Compound & Symmetry & System & Method & Density of states within about 0.4 eV of the Fermi energy [states/eV per atom] \\
\hline
In3As2Sb & No. 164 & neutral arsenic on the indium site (As(In)) (next to 6 As), 24 atoms/cell & PBEsol & 0.453 \\
Au3GaAl2 & No. 11 & neutral gold on the gallium site (Au(Ga)), 24 atoms/cell & HSEsol & 0.244 \\